Simulation summary

Calculations on the reaction Ti(N(CH3)2)Cl* → TiCl* + N(CH3)2* on Si-terminated C54-TiSi2(111) with r2SCAN+rVV10//rev-vdW-DF2 (remark: this method puts whole depositions too far uphill) yield a Δ_rE for separately adsorbed species of -0.03 eV.
Calculations on the dissociation of adsorbed CH3C(CH2)CH3 into adsorbed CH3C(CH)CH3 and H on Ru(10-15) with optB88-vdW//rev-vdW-DF2 (remark: not checked against measurements) yield a Δ_rE for separately adsorbed species of 0.02 eV.
With RPBE//r2SCAN+rVV10, we obtain for the etch step *NbBr + *Br → NbBr2(g) (the Nb is an adatom, and takes Br from the terrace) on Nb(110) with a terrace Br coverage of 3.3 nm⁻² (1.23 nm² supercell) (remark: not checked against measurements) a reaction energy with the products still adsorbed of -0.12 eV.
With optB88-vdW//rev-vdW-DF2, we obtain for Zn(C2H5)(acac)(ads) → Zn(C2H5)(ads) + acac(ads) on Ir(111) (acac: acetylacetonate) (remark: this method puts whole depositions too far uphill) a Δ_rE for separately adsorbed species of 0.16 eV.
Calculations on the reaction Si-O + HCl → Si-Cl + H-O of one molecule with one Si-O bond in organosilicate glass (SiCOH) with two methyl groups to three Si (modelled as Si27C18O45H54) (at one 1.63 Å bond picked for a low transition state, with the attacked Si bonded to 3 O and 1 C, and the leaving O to 2 Si at an angle of 140° to the bond) with r2SCAN+rVV10 (remark: this method missed its lab check on reaction energies; the glass is a bond-switching model) yield an overall reaction energy from the free gas molecule and guest-free glass to the product (negative if downhill) of -0.24 eV.
With ωB97M-V//r2SCAN+rVV10, we obtain for the ligand transfer F* + AlCl(CH3)2 → Cl* + AlF(CH3)2, which hands Cl to a top Al atom (originally bonded to 3 O and 3 F; already with 1 Cl in place of as many F) on surface-fluorinated α-Al2O3(0001), 15.3 F nm⁻² (1.37 nm² supercell) (remark: not checked against measurements; a surface atom is also pulled from its site; the product has a lower form) an E_rxn, isolated reactants to isolated products of 2.06 eV and an energy change on desorption of the gaseous product of 1.59 eV.
With r2SCAN+rVV10, we obtain for the reaction [CH3O]* + Ru(dmbd)(CO)3 → [CH3O]Ru(dmbd)(CO)2* + CO (Ru(dmbd)(CO)3 = tricarbonyl(2,3-dimethylbutadiene)ruthenium) at a full inhibitor layer of trimethoxy(propyl)silane (bound by Si(nPr)(OMe)3 → SiC5H13O2* + CH3O*; 1.7 per nm²), less one molecule per cell, on TiN(100) (clean surface) (surface cell area 1.78 nm²) (remark: not checked against measurements; a spectator ligand has slipped on or left its metal; its electronic state is in doubt) a ΔE, separated reactants → separated products of 0.97 eV.
Calculations on the reaction ZrCp(NMe2)3 → Zr(C5H5)(NMe2)2* + NMe2* (ZrCp(NMe2)3 = (cyclopentadienyl)tris(dimethylamido)zirconium) on amorphous HfO2 with 6.7 OH per nm² (1.19 nm² cell) with HSE06-D3(BJ)//r2SCAN+rVV10 (remark: not checked against measurements; one patch of a glass that a learned potential made) yield an E(adsorbed products) − E(separated reactants) of -0.62 eV.
Calculations on the reaction PFO* → PF* + O* on Rh(111) with RPBE//rev-vdW-DF2 (remark: not checked against measurements) yield a Δ_rE for separately adsorbed species of 0.19 eV.
With r2SCAN+rVV10//rev-vdW-DF2, we obtain for conversion of the ring species cyclo[C(CHCH)CHCHCHCHCH]* to cyclo[C(CHC)CHCHCHCHCH]* with release of H* onto Mo(111) (remark: not checked against measurements) a Δ_rE for separately adsorbed species of -0.56 eV.
With RPBE//rev-vdW-DF2, we obtain for the reaction CH2CH* → CH2C* + H* on Al/Rh-terminated RhAl(110) (remark: not checked against measurements) a Δ_rE for separately adsorbed species of 0.25 eV.
Calculations on the etch step (*Si)2(*SiH)SiH + F2(g) → (*Si)2SiHF + *SiHF (F2 breaking the Si-Si dimer bond; doped with As; As in place of a subsurface Si, two bonds from the site) on Si(100)-(2×1), with one H on each dimer atom (1.18 nm² cell) with HSE06-D3(BJ)//r2SCAN+rVV10 (remark: not checked against measurements) yield a reaction energy relative to the separated reactants of -7.56 eV.